* dolomite-type SrSn(BO3)2(01-12) slab: r2SCAN meta-GGA surface energy σ 0.9 J/m^2